First-principles data

hydrogenated amorphous silicon carbide (a-SiC:H, 42 at.% H, Si40C44H60 cell), reaction Si-CH3 + CH3OH → Si-OCH3 + CH4 of one molecule with one Si-CH3 bond, at one 1.89 Å bond picked for a low product, with the attacked Si bonded to 4 C, and the leaving C to 3 H and 1 Si at angles of 104°, 109° and 122° to the bond, at the transition state by r2SCAN+rVV10 (remark: the glass is a bond-switching model) -> partial-Hessian imaginary frequency (remaining host atoms fixed) 883 cm-1, leaving-group distance d(Si–C_lg) at the attacked Si 2.34 Å, Si(attacked)–O(molecule) distance 2.07 Å, separation of the migrating hydrogen from the molecule-derived oxygen 1.15 Å, C(leaving)–H(transferred) distance 1.38 Å